Simulation summary

| Compound | System | Functional | Remark | Result |
|---|---|---|---|---|
| the reaction Al(acac)(CH3)2* → Al(acac)(CH3)* + CH3* on Al/Co-terminated CoAl(110) | acac: acetylacetonate | harmonic transition-state theory on RPBE//rev-vdW-DF2 | the program warned about an electronic state; the reactant is unbound in this method, so this means little | log10 of the forward rate constant in s⁻¹ (200 °C) 11.4; log10 of the forward rate constant in s⁻¹ (300 °C) 11.8; log10 of the forward rate constant in s⁻¹ (400 °C) 12.1 |
| the reaction SiBrI2* → SiBrI* + I* on Si-terminated C49-TiSi2(021) (axes a < c < b) | - | harmonic transition-state theory on optB88-vdW//rev-vdW-DF2 | the same calculation in rev-vdW-DF2 missed its lab check on barriers; the surface itself rearranges; an adsorbate has partly split; further bonds break past the saddle | log10 of the forward rate constant in s⁻¹ (200 °C) 11.5; log10 of the forward rate constant in s⁻¹ (300 °C) 11.7; log10 of the forward rate constant in s⁻¹ (400 °C) 11.8 |
| CH$_{2}$CH* + O* → CH$_{2}$C* + OH* step on the (110) surface of Mo | - | harmonic transition-state theory on optB88-vdW//rev-vdW-DF2 | the same calculation in rev-vdW-DF2 missed its lab check on barriers | log10 of the forward rate constant in s⁻¹ (200 °C, per site at unit coverages) -2.2; log10 of the forward rate constant in s⁻¹ (300 °C, per site at unit coverages) 0.5; log10 of the forward rate constant in s⁻¹ (400 °C, per site at unit coverages) 2.4; log10 of the backward rate constant in s⁻¹ (300 °C, per site at unit coverages) 8.2 |
| surface reaction CH$_{3}$OH_ads → CH$_{3}$O_ads + H_ads on single-crystal Ir(211) | - | harmonic transition-state theory on r2SCAN+rVV10//rev-vdW-DF2 | the same calculation in rev-vdW-DF2 missed its lab check on barriers | log10 of the forward rate constant in s⁻¹ (200 °C) 7.7; log10 of the forward rate constant in s⁻¹ (300 °C) 8.6; log10 of the forward rate constant in s⁻¹ (400 °C) 9.2; log10 of the backward rate constant in s⁻¹ (300 °C, per site at unit coverages) 0.5; log10 of the reaction probability per collision from the gas (300 °C) 0.0 |
| the reaction RuCp2* → Ru(Cp)* + (Cp)* on Ru(0001) precovered with 7.5 NH per nm² | 1.59 nm² cell | harmonic transition-state theory on rev-vdW-DF2 | this method missed its lab check on clean surfaces' barriers; the barrier may be too high, as the path starts above the reactants' lowest state; DFT didn't follow the whole path; may be too fast, as any rise to the separated fragments isn't counted | log10 of the forward rate constant in s⁻¹ (200 °C) -7.2; log10 of the forward rate constant in s⁻¹ (300 °C) -3.8; log10 of the forward rate constant in s⁻¹ (400 °C) -1.3; log10 of the reaction probability per collision from the gas (300 °C, if the layer doesn't block it) -13.7 |
| the reaction SiH2OC(CH3)(CHC(CH3)(O))* → SiHOC(CH3)(CHC(CH3)(O))* + H* on Co(0001) | - | harmonic transition-state theory on r2SCAN+rVV10//rev-vdW-DF2 | the same calculation in rev-vdW-DF2 missed its lab check on barriers; the barrier may be far too high, as the path may not begin at the reactant's lowest pose | log10 of the forward rate constant in s⁻¹ (200 °C) 9.1; log10 of the forward rate constant in s⁻¹ (300 °C) 9.9; log10 of the forward rate constant in s⁻¹ (400 °C) 10.5; log10 of the backward rate constant in s⁻¹ (300 °C, per site at unit coverages) 8.4 |
| formation of Ti(CH3CH(CH2)CH3)I3* and Al(CH3CH(CH2)CH3)2I* from TiI3* and Al(CH3CH(CH2)CH3)3I* on the Al-terminated (110) facet of Al3Ti | - | harmonic transition-state theory on rev-vdW-DF2 | this method missed its lab check on barriers; only an estimate, as no saddle converged | log10 of the forward rate constant in s⁻¹ (200 °C, per site at unit coverages) -0.7; log10 of the forward rate constant in s⁻¹ (300 °C, per site at unit coverages) 1.4; log10 of the forward rate constant in s⁻¹ (400 °C, per site at unit coverages) 2.8; log10 of the backward rate constant in s⁻¹ (300 °C, per site at unit coverages) 0.4 |
| reaction CH* → C* + H* on Al-terminated θ-CuAl2(001) | - | harmonic transition-state theory on RPBE//rev-vdW-DF2 | - | log10 of the forward rate constant in s⁻¹ (200 °C) -9.1; log10 of the forward rate constant in s⁻¹ (300 °C) -5.2; log10 of the forward rate constant in s⁻¹ (400 °C) -2.4; log10 of the backward rate constant in s⁻¹ (300 °C, per site at unit coverages) 3.1 |
| scission of surface-bound C$_{2}$H$_{5}$ into surface-bound CH$_{3}$ and CH$_{2}$ on the Ni/Si termination of NiSi(111) | - | harmonic transition-state theory on RPBE//rev-vdW-DF2 | - | log10 of the forward rate constant in s⁻¹ (200 °C) -11.5; log10 of the forward rate constant in s⁻¹ (300 °C) -7.3; log10 of the forward rate constant in s⁻¹ (400 °C) -4.3; log10 of the backward rate constant in s⁻¹ (300 °C, per site at unit coverages) -9.7 |
| the reaction W(C2H4)F5* → WF5* + C2H4* on W(110) | - | harmonic transition-state theory on r2SCAN+rVV10//rev-vdW-DF2 | the same calculation in rev-vdW-DF2 missed its lab check on barriers; a bond is so stretched that an adsorbate may be little more than its pieces; the saddle is mainly another motion than the bond's breaking | log10 of the forward rate constant in s⁻¹ (200 °C) 10.3; log10 of the forward rate constant in s⁻¹ (300 °C) 10.7; log10 of the forward rate constant in s⁻¹ (400 °C) 11.0 |
| surface reaction cyclo[CH(SiH)CHCHCHCH]* → (C5H5)* + SiH* over the Si-terminated (111) plane of CoSi$_{2}$ | - | harmonic transition-state theory on rev-vdW-DF2 | this method missed its lab check on barriers; the barrier may be too low, as DFT didn't follow the whole path | log10 of the forward rate constant in s⁻¹ (200 °C) 2.4; log10 of the forward rate constant in s⁻¹ (300 °C) 4.0; log10 of the forward rate constant in s⁻¹ (400 °C) 5.2; log10 of the backward rate constant in s⁻¹ (300 °C, per site at unit coverages) 4.6 |
| CH$_{2}$C* + O* → CHC* + OH* step on the (111) surface of Cu | - | harmonic transition-state theory on optB88-vdW//rev-vdW-DF2 | the same calculation in rev-vdW-DF2 missed its lab check on barriers | log10 of the forward rate constant in s⁻¹ (200 °C, per site at unit coverages) 5.8; log10 of the forward rate constant in s⁻¹ (300 °C, per site at unit coverages) 7.0; log10 of the forward rate constant in s⁻¹ (400 °C, per site at unit coverages) 7.9; log10 of the backward rate constant in s⁻¹ (300 °C, per site at unit coverages) 5.4 |
| CH$_{2}$C(CH)C(CH$_{2}$)CH$_{2}$* dissociation to CH$_{2}$C(CH$_{2}$)C(CH)CH* + H* over the Ru/Si-terminated CsCl-type RuSi(110) slab | - | harmonic transition-state theory on rev-vdW-DF2 | this method missed its lab check on barriers | log10 of the forward rate constant in s⁻¹ (200 °C) 7.0; log10 of the forward rate constant in s⁻¹ (300 °C) 8.0; log10 of the forward rate constant in s⁻¹ (400 °C) 8.8 |
| SiBr$_{3}$CH$_{3}$* → SiBr$_{2}$CH$_{3}$* + Br* on the Si-terminated Mo$_{3}$Si(110) surface | - | harmonic transition-state theory on r2SCAN+rVV10//rev-vdW-DF2 | the same calculation in rev-vdW-DF2 missed its lab check on barriers; an adsorbed state has a lower form, perhaps behind a barrier; DFT didn't follow the whole path | log10 of the forward rate constant in s⁻¹ (200 °C) 9.5; log10 of the forward rate constant in s⁻¹ (300 °C) 10.0; log10 of the forward rate constant in s⁻¹ (400 °C) 10.3 |
| surface reaction CHC_ads → C2_ads + H_ads on HfN(100), Hf/N termination | - | harmonic transition-state theory on r2SCAN+rVV10//rev-vdW-DF2 | the same calculation in rev-vdW-DF2 missed its lab check on barriers; the program warned about an electronic state | log10 of the forward rate constant in s⁻¹ (200 °C) -1.6; log10 of the forward rate constant in s⁻¹ (300 °C) 1.0; log10 of the forward rate constant in s⁻¹ (400 °C) 2.8; log10 of the backward rate constant in s⁻¹ (300 °C, per site at unit coverages) 1.4 |
| the reaction CH3N* → CH3* + N* on Ni-terminated δ-Ni2Si(100) (axes b < a < c) | - | harmonic transition-state theory on rev-vdW-DF2 | this method missed its lab check on barriers | log10 of the forward rate constant in s⁻¹ (200 °C) -1.1; log10 of the forward rate constant in s⁻¹ (300 °C) 1.4; log10 of the forward rate constant in s⁻¹ (400 °C) 3.2; log10 of the backward rate constant in s⁻¹ (300 °C, per site at unit coverages) 4.0 |